First-principles data

r²SCAN ΔSCF on r²SCAN+rVV10 geometries predicts that a C atom (in CH3; bonded to 3 H, and to Ga of the surface; one of 2 alike) of reacted AlMe3 (split into CH3Al (on Ga and N) and 2 × CH3 (on Ga)) on clean (10-10) surface of GaN (coverage 1.01 per nm²) (remark: its lab check passed, but had no case like this; other products may be lower) has a binding energy Eb of the carbon 1s level with respect to the vacuum level of the surface without adsorbates (calibrated to one measured line) of 288.40 eV.
RPBE ΔSCF on r²SCAN+rVV10 geometries predicts that a C atom (bonded to 3 H and C; one of 3 alike) of intact adsorbed tBuNH2 on bare (111)-oriented iridium surface (coverage 0.98 per nm²) (remark: its lab check passed, but had no case like this) has a BE(C 1s) relative to the Fermi edge with single-line experimental calibration of 284.41 eV.
r²SCAN ΔSCF on r²SCAN+rVV10 geometries gives a C atom (bonded to H, C and S; one of 2 alike) of intact adsorbed thiophene on bare anatase-phase TiO2 (101) substrate (coverage 0.86 per nm²) (remark: its lab check passed, but had no case like this) a binding energy Eb of the carbon 1s level with respect to the vacuum level of the surface without adsorbates (calibrated to one measured line) of 290.23 eV.
HSE06 ΔSCF on r²SCAN+rVV10 geometries gives a C atom (bonded to 2 H, N and C; one of 4 alike) of intact adsorbed SiH2(NEt2)2 on hydroxyl-covered monoclinic HfO2(-111) with OH densities of 2.3 nm⁻² (terminal) and 2.3 nm⁻² (bridging) (coverage 0.57 per nm²) (remark: its lab check passed, but had no case like this) a binding energy Eb of the carbon 1s level with respect to the vacuum level of the surface without adsorbates (calibrated to one measured line) of 290.21 eV.
PBEsol ΔSCF on r²SCAN+rVV10 geometries gives a C atom (in C11H20O2; bonded to O and 2 C, and to N of the surface) of reacted 2,2,6,6-tetramethyl-3,5-heptanedione (enol) (inserted into a surface Si-N bond) on amorphous Si3N4 with 4.3 NH2 and 4.3 NH per nm² (coverage 0.43 per nm²) (remark: its lab check passed, but had no case like this; one small patch, and a learned potential made the glass; the surface is metastable, as it has a lower form; other products may be lower) a binding energy Eb of the carbon 1s level with respect to the vacuum level of the surface without adsorbates (calibrated to one measured line) of 291.20 eV.
HSE06 ΔSCF on r²SCAN+rVV10 geometries predicts that a C atom (bonded to O and Mo, and to N of the surface; C-O 1.29 Å, C-Mo 2.20 Å, C-surface N 1.44 Å) of intact adsorbed Mo(CO)6 on clean (10-10) surface of AlN (coverage 1.08 per nm²) (remark: its lab check passed, but had no case like this; a bond of the surface opens; less sure, as electrons probably drifted into a level that the hole pulls down) has a binding energy Eb of the carbon 1s level with respect to the vacuum level of the surface without adsorbates (calibrated to one measured line) of 291.44 eV.
PBEsol ΔSCF on r²SCAN+rVV10 geometries gives a C atom (bonded to 3 H and C; one of 4 alike) of intact adsorbed Zr(NEtMe)4 on hydroxylated monoclinic ZrO2(-111), with 4.5 bridging OH per nm² (coverage 0.75 per nm²) (remark: its lab check passed, but had no case like this; a bond of the surface opens) a binding energy Eb of the carbon 1s level with respect to the vacuum level of the surface without adsorbates (calibrated to one measured line) of 289.39 eV.
r²SCAN ΔSCF on r²SCAN+rVV10 geometries predicts that a C atom (in CH3O; bonded to 3 H and O) of reacted MeOH (split into CH3O (on C) and H (on C)) on bare diamond(100), with symmetric dimers (2×1) (coverage 0.99 per nm²) (remark: other products may be lower) has a binding energy Eb of the carbon 1s level with respect to the vacuum level of the surface without adsorbates (calibrated to one measured line) of 291.69 eV, a C 1s CLS relative to the substrate component of 0.74 eV, a C 1s BE shift from the substrate line (initial-state part only) of -0.54 eV and a final-state contribution to the C 1s core-level shift relative to the substrate peak of 1.28 eV.
RPBE ΔSCF on r²SCAN+rVV10 geometries gives a C atom (bonded to O and 3 C) of intact adsorbed tBuOH on bare (111)-oriented copper surface (coverage 1.14 per nm²) (remark: its lab check passed, but had no case like this; the hole is probably overscreened in this small cell) a BE(C 1s) relative to the Fermi edge with single-line experimental calibration of 286.91 eV.
r²SCAN ΔSCF on r²SCAN+rVV10 geometries predicts that a C atom (in C5H12CuNO; bonded to 3 H and C) of the adsorbed product of the step Si-H* + Cu(dmap)2 → Si-Cu(dmap)* + Hdmap (dmap = 1-dimethylamino-2-propoxo) on Si(100)-(2×1):H with H–Si–Si–H dimers (coverage 0.85 per nm²) (remark: its lab check passed, but had no case like this; the product may have lower forms) has a binding energy Eb of the carbon 1s level with respect to the vacuum level of the surface without adsorbates (calibrated to one measured line) of 289.20 eV.
PBEsol ΔSCF on r²SCAN+rVV10 geometries predicts that a C atom (bonded to O and 2 C, and to O of the surface) of intact adsorbed acetylacetone (enol) on beta-Ga2O3 (010) (clean surface) (coverage 0.73 per nm²) (remark: its lab check passed, but had no case like this; the surface is metastable, as it has a lower form; at best metastable, as a reacted form is lower; a bond of the surface opens) has a binding energy Eb of the carbon 1s level with respect to the vacuum level of the surface without adsorbates (calibrated to one measured line) of 293.20 eV.
RPBE ΔSCF on r²SCAN+rVV10 geometries gives a C atom (bonded to H and 2 C, and to 2 Mo of the surface; one of 3 alike) of intact adsorbed HfCp(NMe2)3 on bare (110)-oriented molybdenum surface (coverage 0.89 per nm²) (remark: its lab check passed, but had no case like this; partly dissociated, with a bond stretched by over 18%) a BE(C 1s) relative to the Fermi edge with single-line experimental calibration of 284.16 eV.
r²SCAN ΔSCF on r²SCAN+rVV10 geometries gives a C atom (bonded to 2 H, C and S) of intact adsorbed EtSH on bare wurtzite ZnO(10-10) surface (coverage 0.75 per nm²) (remark: its lab check passed, but had no case like this; at best metastable, as a reacted form is lower) a binding energy Eb of the carbon 1s level with respect to the vacuum level of the surface without adsorbates (calibrated to one measured line) of 291.25 eV.
HSE06 ΔSCF on r²SCAN+rVV10 geometries gives a C atom (bonded to 2 H, C and Zn) of intact adsorbed ZnEt2 on clean surface of Al2O3 in the amorphous phase (coverage 0.90 per nm²) (remark: its lab check passed, but had no case like this; one small patch, and a learned potential made the glass; at best metastable, as a reacted form is lower; a bond of the surface opens) a binding energy Eb of the carbon 1s level with respect to the vacuum level of the surface without adsorbates (calibrated to one measured line) of 288.94 eV.
RPBE ΔSCF on r²SCAN+rVV10 geometries predicts that a C atom (bonded to 3 H and Al; one of 3 alike) of intact adsorbed AlMe3 on NH-terminated TiN(111) (1 ML of NH on the sites of the next N layer) (coverage 1.08 per nm²) (remark: its lab check passed, but had no case like this; an idealized termination; the hole is probably overscreened in this small cell) has a BE(C 1s) relative to the Fermi edge with single-line experimental calibration of 283.74 eV.
PBEsol ΔSCF on r²SCAN+rVV10 geometries predicts that a C atom (in CH3; bonded to 3 H, and to C of the surface) of reacted AlMe3 (split into C2H6Al (on O) and C2H6 (with CH3 from the slab, with no bond to the surface)) on α-cristobalite-type SiO2(101) with a surface OCH3 concentration of 4.9 × 10¹⁸ m⁻² (coverage 0.61 per nm²) (remark: its lab check passed, but had no case like this; other products may be lower) has a binding energy Eb of the carbon 1s level with respect to the vacuum level of the surface without adsorbates (calibrated to one measured line) of 289.13 eV.
HSE06 ΔSCF on r²SCAN+rVV10 geometries gives a C atom (in CH3; bonded to 3 H, and to In of the surface) of the adsorbed product of the step AlMe3 → AlMe2* + Me* on clean (110) surface of InAs (coverage 0.64 per nm²) (remark: its lab check passed, but had no case like this; the product may have lower forms) a binding energy Eb of the carbon 1s level with respect to the vacuum level of the surface without adsorbates (calibrated to one measured line) of 287.69 eV.
PBEsol ΔSCF on r²SCAN+rVV10 geometries gives a C atom (bonded to H and 2 C, and to 2 Co of the surface) of intact adsorbed MgCp2 on bare Co(0001) (coverage 1.19 per nm²) (remark: its lab check passed, but had no case like this; partly dissociated, with a bond stretched by over 18%; at best metastable, as a reacted form is lower) a BE(C 1s) relative to the Fermi edge with single-line experimental calibration of 284.72 eV.
HSE06 ΔSCF on r²SCAN+rVV10 geometries predicts that a C atom (in C9H17N2Zr; bonded to H, 2 C and Zr; one of 5 alike) of the adsorbed product of the step Ge-H* + ZrCp(NMe2)3 → Ge-Zr(C5H5)(NMe2)2* + HNMe2 on Ge(100)-(2×1), with one H on each dimer atom (coverage 0.78 per nm²) (remark: its lab check passed, but had no case like this; the product may have lower forms) has a binding energy Eb of the carbon 1s level with respect to the vacuum level of the surface without adsorbates (calibrated to one measured line) of 289.74 eV.
HSE06 ΔSCF on r²SCAN+rVV10 geometries predicts that a C atom (in a molecule with no bond to the surface; bonded to 3 H and Si; C-Si 1.90 Å) of intact adsorbed SiMe4 on clean surface of InGaZnO4 in the amorphous phase (coverage 0.86 per nm²) (remark: its lab check passed, but had no case like this; one small patch, and a learned potential made the glass) has a binding energy Eb of the carbon 1s level with respect to the vacuum level of the surface without adsorbates (calibrated to one measured line) of 290.36 eV.
PBEsol ΔSCF on r²SCAN+rVV10 geometries predicts that a C atom (in C4H12NSi; bonded to 3 H and Si, and to Ta of the surface) of reacted SiMe2(NMe2)2 (split into C4H12NSi (on Ta) and C2H6N (on Ta)) on bare θ-TaN(0001), ending in Ta (coverage 1.12 per nm²) (remark: its lab check passed, but had no case like this; the surface is metastable, as it has a lower form; other products may be lower) has a BE(C 1s) relative to the Fermi edge with single-line experimental calibration of 283.88 eV.
PBEsol ΔSCF on r²SCAN+rVV10 geometries gives a C atom (in C5HF6O2; bonded to 3 F and C; C-F 1.33 to 1.38 Å, C-C 1.53 Å) of reacted hexafluoroacetylacetone (enol) (split into C5HF6O2 (on Y) and H (on O)) on fluorinated (111) surface of cubic bixbyite Y2O3 with 3.1 bridging F atoms per nm² (coverage 0.52 per nm²) (remark: its lab check passed, but had no case like this; other products may be lower; less sure, as electrons probably drifted into a level that the hole pulls down) a binding energy Eb of the carbon 1s level with respect to the vacuum level of the surface without adsorbates (calibrated to one measured line) of 297.45 eV.
r²SCAN ΔSCF on r²SCAN+rVV10 geometries predicts that a C atom (bonded to 3 H and C; one of 8 alike) of intact adsorbed Hf(NEt2)4 on bare Ru(0001) (coverage 0.63 per nm²) (remark: its lab check passed, but had no case like this) has a BE(C 1s) relative to the Fermi edge with single-line experimental calibration of 284.71 eV.
HSE06 ΔSCF on r²SCAN+rVV10 geometries predicts that a C atom (bonded to O and 2 C) of intact adsorbed hexafluoroacetylacetone (enol) on clean (100) surface of MgO (coverage 0.71 per nm²) (remark: its lab check passed, but had no case like this; at best metastable, as a reacted form is lower; a bond of the surface opens; less sure, as electrons probably drifted into a level that the hole pulls down) has a binding energy Eb of the carbon 1s level with respect to the vacuum level of the surface without adsorbates (calibrated to one measured line) of 291.46 eV.
PBEsol ΔSCF on r²SCAN+rVV10 geometries gives a C atom (in CO; bonded to O, and to 4 Ta of the surface) of reacted W(CO)6 (split into C5O5W (on Ta) and CO (on Ta)) on bare (110)-oriented tantalum surface (coverage 0.81 per nm²) (remark: its lab check passed, but had no case like this; other products may be lower) a BE(C 1s) relative to the Fermi edge with single-line experimental calibration of 284.39 eV.
PBEsol ΔSCF on r²SCAN+rVV10 geometries predicts that a C atom (bonded to 3 H and C) of intact adsorbed Pt(MeCp)Me3 on bare (111)-oriented rhodium surface (coverage 1.01 per nm²) (remark: its lab check passed, but had no case like this; partly dissociated, with a bond stretched by over 18%) has a BE(C 1s) relative to the Fermi edge with single-line experimental calibration of 283.97 eV.
PBEsol ΔSCF on r²SCAN+rVV10 geometries gives a C atom (in C4H10AlO; bonded to 3 H and C; one of 2 alike) of reacted AlMe2(OiPr) (split into C4H10AlO (on Ge and Si) and CH3 (on Si)) on uncovered (100) face of Si0.5Ge0.5, reconstructed into asymmetric dimers with primitive (2×2) periodicity (coverage 0.82 per nm²) (remark: its lab check passed, but had no case like this; one random arrangement of the alloy; other products may be lower) a binding energy Eb of the carbon 1s level with respect to the vacuum level of the surface without adsorbates (calibrated to one measured line) of 290.25 eV.
r²SCAN ΔSCF on r²SCAN+rVV10 geometries predicts that a C atom (bonded to H and 2 C, and to Ni of the surface) of adsorbed MgCp2 (with a ligand detached from its metal) on clean (110) surface of NiAl (coverage 1.08 per nm²) (remark: its lab check passed, but had no case like this; partly dissociated, with a bond stretched by over 18%) has a BE(C 1s) relative to the Fermi edge with single-line experimental calibration of 284.01 eV.
PBEsol ΔSCF on r²SCAN+rVV10 geometries gives a C atom (in C7H12HfNO; bonded to 3 H and N; one of 2 alike) of the adsorbed product of the step O-Hf(C5H5)(NMe2)2* + H2O → O-Hf(C5H5)(NMe2)(OH)* + HNMe2 (earlier: HfCp(NMe2)3 binds at O-H and loses NMe2 as HNMe2) on hydroxylated hexagonal La2O3(0001), with 10.0 OH per nm² (coverage 0.83 per nm²) (remark: its lab check passed, but had no case like this; one of several forms of this termination; the surface is metastable, as it has a lower form; the product may have lower forms; a little less sure, as it converged slowly) a binding energy Eb of the carbon 1s level with respect to the vacuum level of the surface without adsorbates (calibrated to one measured line) of 289.19 eV.
r²SCAN ΔSCF on r²SCAN+rVV10 geometries predicts that a C atom (bonded to 3 C, and to W of the surface) of intact adsorbed (2,4-dimethylpentadienyl)(ethylcyclopentadienyl)ruthenium on bare (110)-oriented tungsten surface (coverage 0.88 per nm²) (remark: its lab check passed, but had no case like this; partly dissociated, with a bond stretched by over 18%) has a BE(C 1s) relative to the Fermi edge with single-line experimental calibration of 284.10 eV.
PBEsol ΔSCF on r²SCAN+rVV10 geometries predicts that a C atom (bonded to H and 2 O) of intact adsorbed HCOOH on clean (110) surface of In0.5Ga0.5As (coverage 0.69 per nm²) (remark: its lab check passed, but had no case like this; the alloy is an ordered stand-in; less sure, as electrons probably drifted into a level that the hole pulls down) has a binding energy Eb of the carbon 1s level with respect to the vacuum level of the surface without adsorbates (calibrated to one measured line) of 292.97 eV.
PBEsol ΔSCF on r²SCAN+rVV10 geometries predicts that a C atom (bonded to 2 H, C and Ga; C-C 1.53 Å, C-Ga 1.99 Å; one of 2 alike) of intact adsorbed GaEt3 on bare GaAs(110) (coverage 0.74 per nm²) (remark: its lab check passed, but had no case like this; at best metastable, as a reacted form is lower) has a binding energy Eb of the carbon 1s level with respect to the vacuum level of the surface without adsorbates (calibrated to one measured line) of 288.35 eV.